DFT results

Ta2O5 (Cmmm), (100) surface, 7.7 Å film by DFT-r2SCAN -> CBM depth below vacuum 3.62 eV [experiment: Ta2O5 (phase not stated): electron affinity = 3.3 eV]
monoclinic ZrO2 (P21/c), (010) surface, 10.5 Å film by DFT-PBE -> CBM depth below vacuum 1.66 eV [experiment: ZrO2 (phase not stated): electron affinity = 2.5 eV]
B2NP (R3m), (11-20) surface, 8.6 Å film by PW91 -> CBM depth below vacuum 4.48 eV
wurtzite indium(III) arsenide(11-20) slab, 12.9 Å thick by MACE-MPA-0 (machine-learned potential) -> E_surf 0.43 J/m² [experiment: InAs (F-43m): surface energy = 0.43 J/m² (single crystal, (110) face, indentation)]
Ga2BiSe4 (P4/nnc) by DFT (LDA) -> calculated maximum bandgap in the neighbourhood of the Fermi energy 1.734 eV, calculated energy gap between occupied and unoccupied states 1.734 eV
RuCo (R-3m), (11-20) surface, 3.9 Å film by DFT-PBEsol (remark: not the ground state; doubtful) -> magnetization M 0.74 μB per atom
Ba2WTeO8 (I-4) by DFT-PBE (remark: doubtful: it includes the strain energy of another functional's geometry) -> E_f -2.13 eV per atom
CdZnS2 (R3m), (11-20) surface, 5.9 Å film by HSE06@PBE -> CBM depth below vacuum 3.59 eV
nickel (Ni) (Fm-3m), (110) surface, 6.1 Å thick by EAM (force field) -> E_surf 1.98 J/m² [experiment: Ni (Fm-3m): mean surface energy = 1.82 J/m²]
CaFCl (P63/mmc), (11-20) surface, 7.9 Å film by r2SCAN+rVV10 -> ionization energy 7.35 eV
VSiC2 (R3m), Fe(V), 1 out of 7 by DFT-PBE (remark: doubtful: it includes the strain energy of another functional's geometry) -> substitution energy 1.02 eV
ZrPtS2Se2 (Pm) by optB88-vdW -> calculated minimum direct band gap 0.637 eV